Computed values

diamond-cubic germanium, defect pair of Sb at a substitutional site and P at a substitutional site (Sb_Ge–P_Ge), at the measured lattice, charge 0, atom: Sb with 3 Ge at 2.62 to 2.63 Å, part of the defect / HSE06 ΔSCF on r²SCAN geometries (remark: such values missed their lab check, which had only other elements; one k-point can split like atoms by about 0.3 eV) / ΔEB(Sb 3d) relative to Sb_Ge (q = +1): -0.93 eV
zinc-blende SiGe (F-43m), B on Si's site next to Sb on Si's site, an ordered alloy, charge 0, atom: Sb with 4 Ge at 2.61 to 2.64 Å, part of the defect / HSE06 ΔSCF on r²SCAN geometries (remark: such values missed their lab check, which had only other elements; one k-point can split like atoms by about 0.3 eV) / ΔEB(Sb 3d) relative to Sb_Si (q = +1): -0.33 eV
rhombohedral lanthanum aluminium oxide (R3̄c), Sb replacing Al (Sb_Al), charge 0, atom: Sb with 6 O at 2.08 to 2.18 Å, part of the defect / r²SCAN ΔSCF (remark: such values missed their lab check, which had only other elements) / ΔEB(Sb 3d) relative to Sb_Al (q = +2): -1.90 eV / initial-state term of ΔEB(Sb 3d) (reference: Sb on the Al site, defect charge +2): -1.73 eV / Sb 3d XPS shift due to final-state effects (referenced to antimony substituting for aluminum in the +2 charge state): -0.17 eV